- LuB3O6 in C2: MACE-MPA-0 (machine-learned potential) energy of formation -2.93 eV/atom
- Na2Co4Zn2O7 in P42nm: PBE+U energy of formation -1.43 eV/atom
- AgCuO in Cmme: rSCAN (remark: doubtful: it includes the strain energy of another functional's geometry) energy of formation -0.32 eV/atom
- IrCuAl6 in P-6m2: revPBE energy of formation -0.28 eV/atom
- YGaAl6N8 in C2/m: MACE-MPA-0 (machine-learned potential) energy of formation -1.00 eV/atom
- InAlO3 in R32: GGA-PBEsol (remark: doubtful: it includes the strain energy of another functional's geometry) energy of formation -2.26 eV/atom
- Sb4GaVO10 in Cm: LDA (remark: doubtful: it includes the strain energy of another functional's geometry) energy of formation -1.72 eV/atom
- PbSiCSn in Pmm2: GGA-PBE energy of formation 0.39 eV/atom
- TiVO4 in I-4m2, relaxed from the Imm2 structure: SCAN (remark: doubtful: it includes the strain energy of another functional's geometry) energy of formation -2.98 eV/atom
- CuAl2-type iron distannide, ferromagnetic: GGA-PBEsol energy of formation -0.07 eV/atom
- ZrNbO4 in P21/m: GGA-PBE (remark: doubtful: it includes the strain energy of another functional's geometry) energy of formation -2.83 eV/atom
- ordered Zn0.25Cd0.75S in Amm2, ordered, space group Ima2: PET-MAD-S 1.6 (machine-learned potential) energy of formation -0.86 eV/atom
- SbAsNb2O8 in P1: GGA-PBEsol energy of formation -2.14 eV/atom
- PbSiC2 in R3m: r²SCAN (remark: doubtful: it includes the strain energy of another functional's geometry) energy of formation 0.76 eV/atom
- Sn2C3 in R3m: r2SCAN+rVV10 energy of formation 1.22 eV/atom
- Fe2Pt3PdNi2 in Pmm2: PET-OMat-S (machine-learned potential) energy of formation -0.17 eV/atom
- ScHfMo2Ga2 in Amm2: PET-OMAD-S (machine-learned potential) energy of formation -0.33 eV/atom
- perovskite rubidium trifluoromanganate: GGA-PBEsol (remark: not the ground state) energy of formation -2.47 eV/atom
- L12 ZnPt3 in Pm-3m: GGA-PBE energy of formation -0.32 eV/atom
- Pb2AlTaO6 in P4/mmm: GGA-PBE energy of formation -2.21 eV/atom
- K2OsI5Br in I4mm: GGA-PBEsol (remark: doubtful: it includes the strain energy of another functional's geometry) energy of formation -0.79 eV/atom
- MgPbO2 in P4/nmm: vdW-DF-cx energy of formation -1.79 eV/atom
- NbMo2PtS8 in P-6m2: PBE+D3(BJ) energy of formation -0.74 eV/atom
- Bi6SSe4Te4, 2D form: LAK (remark: doubtful: it includes the strain energy of another functional's geometry) energy of formation -0.25 eV/atom